First-principles data

## ZnHgCd$_{2}$Te$_{4}$ (C2)
PBEsol+D3(BJ) results
remark: doubtful: it includes the strain energy of another functional's geometry
energy relative to the composition-weighted average of ZnCdTe$_{2}$ and HgCdTe$_{2}$ in their I$\bar{4}$2d forms: 1.084 meV atom⁻¹